Simulation summary

Formula	System	Functional	Remark	Nuclear quadrupole interaction constant C_Q(¹¹⁵In) [MHz]	EFG asymmetry parameter η
amorphous InGaZnO_x (In/Ga/Zn molar ratio 3/1/1)	In atom (bonded to 5 O; 3.70 Å from the defect) at an O vacancy holding one H (charge -1; as H on metal; the missing O was bonded to 2 In and 2 Zn; nearest metals Zn at 1.9 Å, In at 2.2 Å, In at 2.3 Å, Zn at 2.3 Å and Zn at 3.0 Å)	r2SCAN meta-GGA	such values missed their lab check, which had only other elements; a learned potential made the glass; it may ionize in a larger cell; metals trap two of the electrons, and in HSE06 such forms are almost never as stable as charge +1	238	0.68